Computed values

According to rev-vdW-DF2, the reaction Hf(N(CH3)2)(NH2)* → Hf(N(CH3)2)* + NH2* on Hf/N-terminated HfN(100) (remark: this method missed its lab check; the program warned about an electronic state; the top lies below the separated reactants or products) has an energy barrier for the surface reaction from the adsorbed initial state of 1.38 eV.
At the CCSD(T)//PBE0-D3(BJ) level, the gas-phase reaction Al(NH2)(NMe2)2 → Al(NH2)(NMe2) + NMe2 (remark: not checked against measurements) shows a BDE_298 of 386.5 kJ/mol.
According to HSE06, an O vacancy near the interface of Si4O5N2 on Si(001) (0.3 Å into the amorphous Si4O5N2 from interface 1, total charge 0, reaction: Si-Si + H2O → Si-OH + H-Si) (remark: one path at one site in one model; an end point may not be fully relaxed; the path dips below its end; not checked against measurements) has a ΔE_FS vs. neutral site + H2O(g) of 0.90 eV.
At the ωB97X-D3(BJ) level, gaseous OsO2Cl2 (name: dichlorodioxoosmium) shows a Hirshfeld charge of the osmium atom of 0.66 e, a Hirshfeld charge on each O atom of -0.22 e and a Hirshfeld charge on each Cl atom of -0.11 e.
At the r2SCAN ΔSCF on r2SCAN+rVV10 geometries level, a surface Si atom (bonded to H and 3 Si; 0.5 Å below the adsorbate-free surface's top heavy atom) beside intact adsorbed SiHMe3 on p(2×2) asymmetric-dimer reconstruction of clean Si(100) (adsorption density 0.85 nm⁻²) (remark: its lab check passed, but had no case like this) shows a binding energy E_b of the silicon 2p3/2 level with respect to the vacuum level of the surface without adsorbates (calibrated to one measured line) of 104.90 eV, a binding energy offset of the silicon 2p3/2 photoemission peak from the substrate's own peak of 0.65 eV, a Si 2p3/2 initial-state shift vs. the substrate line of 0.63 eV and a final-state relaxation term in BE(Si 2p3/2) − BE(substrate Si 2p3/2) of 0.02 eV.
At the RPBE//rev-vdW-DF2 level, Ta(HN(CH3)2)(NH2) adsorbed on N-terminated ε-TaN(10-11) (remark: the same calculation in rev-vdW-DF2 missed its lab check) shows a ΔE_form (ref. Ta(s), CH4(g), NH3(g), H2(g)) of 1.12 eV.
At the r²SCAN level, Al-terminated C2/m CuAl(001) under a thin melt-quenched Al2O3 layer (layer of 51 atoms per nm², mean of 2 samples, cut with its top layer 0.22 Å above the next (Al) layer, termination variant 1, 146 Å² surface cell, cell with β = 125°) (remark: not checked against measurements; a learned potential made the layer; the bare face reconstructs in this cell) shows a k∥-conserving fraction of electron reflection of 0.37 and a fraction of electrons reflected into a different band of 0.57.
At the transition-state theory on ωB97M-V//r2SCAN+rVV10 level, the reaction O-H* + Hf(NEtMe)4 → O-Hf(NEtMe)3* + HNEtMe (Hf(NEtMe)4 = tetrakis(ethylmethylamido)hafnium) at a full inhibitor layer of acetylacetone (enol) (bound by Hacac + OH* → C5H7O2* + H2O; 3.3 per nm²), less one molecule per cell, on amorphous HfO2 with 6.7 OH/nm² (1.19 nm² slab cell, gas phase at 10 Pa) (remark: not checked against measurements; one patch of a glass that a learned potential made; with estimated vibrations) shows a log10 of the back-reaction rate constant in s⁻¹ at 250 °C of 12.4 and a log10 of the reaction probability per surface collision at 250 °C of -17.2.
At the ωB97M-V/SMD//B3LYP-D4 with 12 explicit outer waters level, the monoanion [TaO(H3SiO4)(OH)3(H2O)]⁻ in water solution (octahedral, singlet, ligand bound by 1 O, protonated at O ×3; ligand, in any protonation state: silicate) shows a total IAO charge of the explicit outer hydration shell of -0.17 e.
According to HSE06-D3(BJ)//r2SCAN+rVV10, the reaction GeH3* + H* → GeH2* + H2(g) (elimination from an adsorbed fragment; the group's H leaves with the other site's H) at the two atoms of one dimer (Ge-GeH3 and Ge-H) on H/Ge(001)-(2×1), H-covered everywhere but the reaction site (cell cross-section 2.56 nm² parallel to the surface) (remark: not checked against measurements; a lower path may exist; may be too high, as the path was followed without spin) has an activation energy of 2.06 eV.
At the ωB97M(2) with measured sublimation enthalpies level, the reaction Ru(C2H5)Cp(CO)2(g) + 7 NH3(g) → Ru(s) + 7 HCN(g) + 2 CO(g) + 12 H2(g) (remark: the same calculation in ωB97M-V missed its lab check) shows a Δ_rH(298 K) of 13.60 eV.
According to PBEsol, the Σ51 (117)[1-10] symmetric tilt grain boundary in rock-salt TiN (remark: not checked against measurements) has a work of separation of 1.64 J m-2.
According to PBE0-D3(BJ)//ωB97X-D3(BJ), the gas-phase dissociative electron attachment e⁻ + Ir(EtCp)(C2H4) → Ir(C2H4) + EtCp⁻ (remark: not checked against measurements) has a 0 K thermochemical threshold energy of 2.36 eV.
At the HSE06 on r2SCAN geometries level, an O atom (bonded to 3 In and 1 Zn; 2.94 Å from the defect) at an O vacancy holding two H (charge 0; as two H on metals; the missing O was bonded to 3 In and 1 Zn; nearest metals Zn at 1.9 Å, In at 2.2 Å, In at 2.2 Å, In at 2.3 Å and Ga at 3.1 Å) in amorphous InGaZnO4 (cooled at 3 K/ps) (remark: such values missed their lab check; a learned potential made the glass) shows a nuclear quadrupole coupling constant C_Q of ¹⁷O of 2.16 MHz.
At the rev-vdW-DF2 level, the CH2NC + O → CHNC + OH reaction with all species adsorbed on Mo(111) (remark: this method missed its lab check) shows an energy barrier measured from the isolated adsorbed reactants of 1.06 eV.
According to DD-PBE0 on HSE06 geometries, a Si_N center in GaN (charge 0, spin 1/2, about C1 symmetry, nucleus: Ga with 4 N at 1.93 to 1.95 Å, 4.99 Å from the atom with the most spin) (remark: the isotropic part lacks core polarization) has a ⁶⁹Ga isotropic hyperfine coupling of 24.3 MHz and a b(⁶⁹Ga) (axial hf term, A∥ = a + 2b) of 3.62 MHz.
According to r2SCAN+rVV10, t-Hf0.5Zr0.5O2 (space group P42/nmc) co-doped with 12.5% La and 6.25% Si on cation sites plus 3.12% compensating V_O per O site (fully relaxed, single Hf13Zr13La4Si2O62 SQS) (remark: the tetragonal cell is distorted, and is tetragonal only on average) has a Bader charge of La (average) of 2.15 e, a Bader charge of Hf (average) of 2.73 e, a Bader charge of Zr (average) of 2.68 e, a Bader charge of Si (average) of 3.31 e and a Bader charge of O (average) of -1.38 e.
At the r2SCAN with HSE06 band edges level, a C_O center in cubic Dy2O3 (Ia-3) (Δμ_C = 0 eV, Δμ_O = 0 eV, relative to the elemental phases) (remark: an unsure finite-size correction; the guest's 4f shell is frozen; not checked against measurements) shows a formation energy at the VBM for charge state +4 of -1.55 eV.
At the optB88-vdW//rev-vdW-DF2 level, the reaction vtms* → Si(CH3)3* + CH2CH* on Al-terminated θ-CuAl2(001) (vtms: vinyltrimethylsilane, SiC5H12) (remark: the same calculation in rev-vdW-DF2 missed its lab check) shows an energy barrier for the surface reaction from the adsorbed initial state of 1.20 eV and a saddle-point energy with respect to the gaseous reactant of -0.38 eV.
At the LAK on r2SCAN geometries level, an O atom (bonded to 2 In and 2 Zn; to 2 In and 1 Zn without the defect; 3.50 Å from the defect) at an O vacancy holding one H (charge +1; as H on metal; the missing O was bonded to 2 In and 2 Zn; nearest metals Zn at 2.0 Å, In at 2.2 Å, Zn at 2.2 Å, In at 2.3 Å and Ga at 3.7 Å) in non-crystalline In–Ga–Zn oxide with [In]:[Ga]:[Zn] = 5:1:6 (remark: such values missed their lab check; a learned potential made the glass) shows a nuclear quadrupole coupling constant C_Q of ¹⁷O of -3.18 MHz.
According to r2SCAN on HSE06 geometries, a Fe_Ti center in anatase TiO2 (charge state +2, S = 2, approximately Cs symmetry) (remark: a lower, rearranged state exists) has a spin population summed over all Fe atoms of 2.42 electrons, a spin population summed over all O atoms of 1.58 electrons and a spin population summed over all Ti atoms of -0.01 electrons.
According to scalar-relativistic ωB97M-V, a free pair of neutral boron and iridium atoms (lowest-lying state found, measured from the free-atom dissociation limit) (remark: not checked against measurements; lacks spin-orbit coupling, which matters here) has an E_int at R = 0.7 Å of 192.9 eV, an E_int at R = 0.8 Å of 112.6 eV, an E_int at R = 0.9 Å of 64.63 eV, an E_int at R = 1 Å of 35.60 eV, an E_int at R = 1.1 Å of 18.39 eV and an E_int at R = 1.2 Å of 8.074 eV.
At the a collision-limit estimate on PBE0-D3(BJ) level, the gas-phase reaction WO2Br2 → WOBr2 + O (remark: not checked against measurements; a ground state's spin is unsure) shows an upper-bound log10 k(p→∞) at 200 °C, with k in s⁻¹ of -54.2, an upper-bound log10 k(p→∞) at 300 °C, with k in s⁻¹ of -41.6 and an upper-bound log10 k(p→∞) at 400 °C, with k in s⁻¹ of -32.8.
According to RPBE//rev-vdW-DF2, Rh(111) with adsorbed NCCN (remark: the same calculation in rev-vdW-DF2 missed its lab check) has a formation energy referenced to gas-phase NH3, CH4 and H2 of 6.00 eV.